Simulation summary

According to ωB97M-V//r2SCAN+rVV10, the reaction O-H* + Hf(NEtMe)4 → O-Hf(NEtMe)3* + HNEtMe (Hf(NEtMe)4 = tetrakis(ethylmethylamido)hafnium) at a full inhibitor layer of acetic acid (bound by AcOH + OH* → C2H3O2* + H2O; 3.4 per nm²), less one molecule per cell, on amorphous SiO2 with 4.1 OH per 100 Å² of surface (supercell area of 1.45 nm²) (remark: not checked against measurements; from a constrained structure, not a true saddle; one patch of a glass that a learned potential made; the slab has a lower form) has an apparent activation energy relative to the separated reactants of -0.87 eV and a ΔE‡ (from the adsorbed state) of 0.15 eV.